Computed values

Within r2SCAN, the (10-14) surface of TiTaC2 [R-3m] (slab: large) is found to have an adsorption energy of H by r2SCAN of 0.13 eV, an adsorption energy of S by r2SCAN of -0.80 eV and an adsorption energy of H less that of S by r2SCAN of 0.93 eV.
Within r2SCAN, RhPdCu3Be5 [R3m] is found to have an adsorption energy of H by r2SCAN of -0.64 eV.
The (0001) surface of Ti3Sn2N2 [R-3m] (slab: large) was studied in r2SCAN (remark: relaxed again to a c axis 9% longer than its try's), where its adsorption energy of H by r2SCAN equals 0.37 eV.
a Cu₃NiTe₄(112) slab [I4̄2m] (slab: large) was studied in r2SCAN, where its adsorption energy of H by r2SCAN equals 0.04 eV, its adsorption energy of OOH by r2SCAN equals 4.12 eV and its adsorption energy of H less that of OOH by r2SCAN equals -4.08 eV.
Within r2SCAN, the (0001) surface of ScNi3Cu2 [P63mc] (slab: large) is found to have an adsorption energy of H by r2SCAN of -0.94 eV, an adsorption energy of N by r2SCAN of -1.00 eV and an adsorption energy of H less that of N by r2SCAN of 0.05 eV.
a Co₈NiCu₆(0001) slab [P3̄m1] (slab: large) was studied in r2SCAN, where its adsorption energy of H by r2SCAN equals -0.30 eV, its adsorption energy of S by r2SCAN equals -1.25 eV and its adsorption energy of H less that of S by r2SCAN equals 0.94 eV.
Within r2SCAN, a Fe₃CoCu₂(001) slab [Pmma] (slab: large) is found to have an adsorption energy of H by r2SCAN of -0.42 eV, an adsorption energy of S by r2SCAN of -1.89 eV and an adsorption energy of H less that of S by r2SCAN of 1.47 eV.
Within r2SCAN, a Zr₂O₃(001) slab [P4̄m2] (slab: large) is found to have an adsorption energy of H by r2SCAN of 0.51 eV.
a Co₄Ni₃Sn₇(0001) slab [P6/mmm] (slab: large) was studied in r2SCAN, where its adsorption energy of H by r2SCAN equals -0.68 eV, its adsorption energy of S by r2SCAN equals -1.44 eV and its adsorption energy of H less that of S by r2SCAN equals 0.76 eV.
Within r2SCAN, a CoNi₄Sb₄Te(0001) slab [P3m1] is found to have an adsorption energy of H by r2SCAN of 0.28 eV, an adsorption energy of S by r2SCAN of 0.56 eV and an adsorption energy of H less that of S by r2SCAN of -0.28 eV.
a Ti₃Ru₃Pt₂(001) slab [P2/m] (slab: large) was studied in r2SCAN, where its adsorption energy of H by r2SCAN equals -0.25 eV, its adsorption energy of OH by r2SCAN equals 0.60 eV and its adsorption energy of H less that of OH by r2SCAN equals -0.84 eV.
Within r2SCAN, the (110) surface of Cu3Ga [Fm-3m] is found to have an adsorption energy of H by r2SCAN of -0.34 eV, an adsorption energy of S by r2SCAN of -1.34 eV and an adsorption energy of H less that of S by r2SCAN of 1.00 eV.
Within r2SCAN, the (001) surface of Ba4La12Ni16Sn29Sb3 [Cmm2] (slab: large) is found to have an adsorption energy of H by r2SCAN of -0.21 eV, an adsorption energy of CO by r2SCAN of -0.35 eV and an adsorption energy of H less that of CO by r2SCAN of 0.15 eV.
a PtIn(100) slab [P2₁3] was studied in r2SCAN, where its adsorption energy of H by r2SCAN equals -0.35 eV, its adsorption energy of S by r2SCAN equals -0.74 eV and its adsorption energy of H less that of S by r2SCAN equals 0.39 eV.
Within r2SCAN, an YAlC(001) slab [Cmcm] (slab: large) is found to have an adsorption energy of H by r2SCAN of -0.87 eV.
Within r2SCAN, a WNi₆In(0001) slab [P3̄m1] (slab: large) is found to have an adsorption energy of H by r2SCAN of -0.58 eV, an adsorption energy of Cl by r2SCAN of -1.15 eV and an adsorption energy of H less that of Cl by r2SCAN of 0.57 eV.